Simulation summary

According to LAK on r2SCAN geometries, an In atom (neighbours O at 2.08, 2.09, 2.13, 2.26 and 2.27 Å; nearest metal Zn at 3.10 Å; 2.35 Å from the defect) at an O vacancy (charge +1; the missing O was bonded to 3 In and 1 Zn; nearest metals In at 2.1 Å, In at 2.3 Å, In at 2.4 Å, Zn at 2.4 Å and Zn at 3.0 Å) in amorphous InGaZnO4 (remark: not checked against measurements; a learned potential made the glass; it may ionize in a larger cell; the isotropic part lacks core polarization; this form is never the stable one in HSE06) has an isotropic ¹¹⁵In hyperfine coupling of 289 MHz, a principal ¹¹⁵In hyperfine value (smallest in size) of 283 MHz, a principal ¹¹⁵In hyperfine value (middle in size) of 285 MHz and a principal ¹¹⁵In hyperfine value (largest in size) of 300 MHz.
At the r2SCAN+rVV10//rev-vdW-DF2 level, the reaction Ta((CH3)3CN)(N(CH3)2)3* → Ta((CH3)3CN)(CH3NCH2)(N(CH3)2)2* + H* on Al-terminated Al3Ta(110) (remark: the same calculation in rev-vdW-DF2 missed its lab check; the barrier may be too low, as DFT didn't follow the whole path) shows an activation barrier from the adsorbed reactant of 1.35 eV and an energy of the transition state relative to the gas-phase reactant of -1.45 eV.
At the rev-vdW-DF2 level, the surface reaction EtCpH(ads) → EtCp(ads) + H(ads) on Ru(0001) (EtCpH: 1-ethylcyclopentadiene) (remark: not checked against measurements) shows a reaction energy (each species adsorbed separately) of -0.73 eV.
At the HSE06 level, interstitial iron (Fe_i) in 4H-silicon carbide in P6_3mc, hexagonal (lowest formation energy configuration for each q) (remark: not checked against measurements) shows a relaxation volume (charge +1, Fermi level at the valence band top) of 9.2 Å³, a relaxation volume (charge +1, Fermi level at the conduction band bottom) of 9.6 Å³, a slope of the formation energy with tensile biaxial strain in the (001) plane (charge +1, Fermi level at the valence band top) of -304 meV/% and a slope of the formation energy with tensile strain under uniaxial stress along [100] (charge +1, Fermi level at the valence band top) of -120 meV/%.
According to rev-vdW-DF2//r2SCAN+rVV10, H2O adsorbed on a full inhibitor layer of bis(dimethylamino)dimethylsilane (bound by SiMe2(NMe2)2 + H* → SiC4H12N* + C2H7N; 2.3 per nm²) on hydroxylated monoclinic ZrO2 (-111) surface with a bridging OH density of 4.5 nm⁻² (cell footprint 1.33 nm²) (remark: r2SCAN+rVV10 missed its lab check on layers' densities and losses) has a molecular adsorption energy (negative if bound) of -0.89 eV.
According to r2SCAN, interstitial potassium (K_i) in diamond cubic silicon in Fd-3m, cubic (net charge +1 e) has an on-site force constant of K (in any direction) of 13.3 eV/Å².
According to HSE06 on r2SCAN geometries, interstitial H (charge 0; as H on metal; nearest metals Zn at 1.6 Å, Ga at 2.6 Å, Zn at 3.2 Å, Ga at 3.4 Å and In at 3.4 Å) in In-Ga-Zn oxide (amorphous, 1:2:1 metal atomic ratio) (remark: not checked against measurements; a learned potential made the glass; the structure isn't a minimum in HSE06; this form is never the stable one in HSE06) has a standard deviation of the whole ESR pattern from In, Ga and H hyperfine splittings of 15.3 mT, a standard deviation of the whole ESR pattern from In, Ga and H hyperfine splittings (without the nucleus that adds most) of 2.1 mT and a participation ratio of the spin (as a share of a cell of about 170 atoms) of 0.025.
At the scalar-relativistic ωB97M-V level, an isolated pair of neutral K and Ag atoms (lowest electronic state found, relative to the separate atoms) (remark: not checked against measurements) shows an interaction energy (0.6 Å apart) of 926.9 eV, an interaction energy (0.7 Å apart) of 543.6 eV, an interaction energy (0.8 Å apart) of 320.7 eV, an interaction energy (0.9 Å apart) of 196.5 eV, an interaction energy (1 Å apart) of 125.3 eV and an interaction energy (1.1 Å apart) of 82.11 eV.